First-principles data

dissociation of gaseous ReO₃(NH₂) into ReO₃ and NH₂ by PBE0-D3(BJ)//ωB97X-D3(BJ) (remark: not checked against measurements) → BDE at 0 K 4.01 eV
gas-phase dissociation InMe2(CH2Ph) → InMe(CH2Ph) + CH3 by B2GP-PLYP-D3(BJ)//ωB97X-D3(BJ) (remark: not checked against measurements) → BDE at 0 K 2.58 eV